A Zn atom (bonded to 3 O; 3.50 Å from the defect) at an O vacancy (charge 0; the missing O was bonded to 1 In and 2 Ga; nearest metals Ga at 1.5 Å, In at 1.9 Å, Ga at 2.7 Å, Zn at 3.2 Å and Zn at 3.3 Å) in low-density amorphous InGaZnO4 (4.75 g/cm³) was studied in LAK on r2SCAN geometries (remark: such values missed their lab check; a learned potential made the glass), where its ⁶⁷Zn quadrupole coupling C_Q (eQV_zz/h) equals 53.9 MHz.